First-principles data

ScSbS3 (space group Pna21), (110) surface by DFT-r2SCAN => surface energy 0.46 J/m²
NbW2GeSi5 (space group I4mm), (110) surface by DFT-r2SCAN => surface energy 2.19 J/m²